formula, system, functional, remark, total electron-impact ionization cross section at 100 eV [Å²], total electron-impact ionization cross section at 200 eV [Å²], total electron-impact ionization cross section at 500 eV [Å²], total electron-impact ionization cross section at 1000 eV [Å²]
gaseous InCl3(NH3), name: amminetrichloroindium, binary-encounter-Bethe (BEB) theory on Hartree-Fock orbitals with an ωB97M-V threshold, not checked against measurements, 15.4, 12.3, 7.31, 4.46
gaseous SiFBr, name: bromofluorosilylene, binary-encounter-Bethe (BEB) theory on Hartree-Fock orbitals with an ωB97M-V threshold, not checked against measurements, 7.37, 5.75, 3.35, 2.03
gaseous GeCl3(OH), name: trichloro(hydroxy)germane, binary-encounter-Bethe (BEB) theory on Hartree-Fock orbitals with an ωB97M-V threshold, not checked against measurements, 12.5, 9.92, 5.80, 3.50
gaseous GeHMeCl2, name: dichloro(methyl)germane, binary-encounter-Bethe (BEB) theory on Hartree-Fock orbitals with an ωB97M-V threshold, not checked against measurements, 11.8, 9.10, 5.20, 3.11
gaseous TiCl3(NCO), name: trichloro(isocyanato)titanium, binary-encounter-Bethe (BEB) theory on Hartree-Fock orbitals with an ωB97M-V threshold, not checked against measurements; Hartree-Fock's electronic state may differ from DFT's, 15.1, 12.3, 7.34, 4.48
gaseous SbOCl2, name: dichlorooxoantimony, binary-encounter-Bethe (BEB) theory on Hartree-Fock orbitals with an ωB97M-V threshold, not checked against measurements, 10.5, 8.22, 4.77, 2.88
gaseous IrFCl3, name: trichlorofluoroiridium, binary-encounter-Bethe (BEB) theory on Hartree-Fock orbitals with an ωB97M-V threshold, not checked against measurements; its ionization threshold is unsure; Hartree-Fock's electronic state may differ from DFT's, 13.2, 10.8, 6.54, 4.01
gaseous Ge(iPr)Cl3, name: trichloro(isopropyl)germane, binary-encounter-Bethe (BEB) theory on Hartree-Fock orbitals with an ωB97M-V threshold, not checked against measurements, 18.7, 14.6, 8.42, 5.06